Simulation summary

LaCu3O4 (Pm-3n); r2SCAN+U; volume per atom: 12.0 Å³/atom
strontium iridium silicide (Sr2IrSi2) (C2/m); DFT (r2SCAN); volume per atom: 23.9 Å³/atom
intermetallic BaRhPdIn2 (P4/nmm); DFT (r2SCAN); volume per atom: 24.2 Å³/atom
intermetallic MgZnGa2 (Pnma); DFT (r2SCAN); volume per atom: 17.3 Å³/atom